Simulation summary

CdLi₂I₄ in I4̄2m | r²SCAN+rVV10 | rigidity modulus 6 GPa | Young's modulus of elasticity 15 GPa
GaSn2Bi in I-42d | r2SCAN | rigidity modulus 21 GPa | Young's modulus of elasticity 55 GPa
Fe7GaAl4 in Cm | r2SCAN | rigidity modulus 42 GPa | Young's modulus of elasticity 113 GPa
GdTiTaO6 in P312 | r2SCAN | rigidity modulus 74 GPa | Young's modulus of elasticity 192 GPa
ZnTi₃O in P4/mbm | r2SCAN | rigidity modulus 60 GPa | Young's modulus of elasticity 159 GPa
In₂Zn₅Te₈ in I4̄m2 | r²SCAN+rVV10 | rigidity modulus 21 GPa | Young's modulus of elasticity 54 GPa
Hf₈C₅ in R3̄m | r2SCAN | rigidity modulus 116 GPa | Young's modulus of elasticity 287 GPa
Al₂NiGd in Cmcm | r2SCAN | rigidity modulus 54 GPa | Young's modulus of elasticity 135 GPa
Ni₆O₇ in R3̄ | r2SCAN | rigidity modulus 85 GPa | Young's modulus of elasticity 219 GPa
RuMn₄V₅ in P4/mmm | r2SCAN | rigidity modulus 88 GPa | Young's modulus of elasticity 206 GPa
cobalt phosphoselenide in Pbca | r²SCAN+rVV10 | rigidity modulus 116 GPa | Young's modulus of elasticity 275 GPa
Co₆Pa₂C in Fm3̄m | r2SCAN | rigidity modulus 54 GPa | Young's modulus of elasticity 150 GPa
ZnNi₂La₂ in Immm | r2SCAN | rigidity modulus 20 GPa | Young's modulus of elasticity 54 GPa
Ti₆CO₂ in P3̄1m | r2SCAN | rigidity modulus 80 GPa | Young's modulus of elasticity 212 GPa
Al₃Os₂ in I4/mmm | r2SCAN | rigidity modulus 131 GPa | Young's modulus of elasticity 328 GPa
SbTe₂Se₆ in P1̄ | r²SCAN+rVV10 | rigidity modulus 6 GPa | Young's modulus of elasticity 17 GPa